| Formula | Symmetry | System | Functional | Remark | Result |
|---|---|---|---|---|---|
| Al4GaAg3Sr2 | P-4m2, tetragonal | point defect Ga(i) (q = 0), 30-atom cell, μ_i = μ_i(pure element) | PBEsol | doubtful: a label or description may not fit the structure that was computed | formation enthalpy 1.0 eV |
| Hf2La2O5Se2 (101) | I4/mmm, tetragonal | 12.0 Å thin film | N12 | doubtful: it includes the strain energy of another functional's geometry | surface energy 0.9 J/m^2 |
| ordered Mg0.5Zn0.5Hf0.5Zr0.5 | P4mm, tetragonal | point defect Ta(Hf), 1-in-8 replacement | BEEF-vdW | - | electronic density of states near the Fermi level (within about 0.4 eV) 0.741 states/eV per atom |
| Co3IrSb4P4 | P1 | - | PET-OMat-S+D3(BJ) (machine-learned potential) | - | average volume per atom 17 A^3/atom |
| Pd6Pt2Mn | C2/m, monoclinic | - | r²SCAN | not the ground state | magnetic moment 0.7 μB/atom |
| TlNa2As (010) | P21/m, monoclinic | 4.5 Å thin film | HISS+SOC | - | VBM depth below vacuum 3.0 eV |
| Cd4HgS3Se2 | Imm2 | (100) surface, 8.4 Å film | TM | - | electron affinity 4.3 eV |
| Sn3ZrSe8 | P-1, triclinic | - | HSE06 | - | calculated widest gap in the density of states around E_F 0.370 eV; calculated electronic gap between occupied and empty levels 0.370 eV |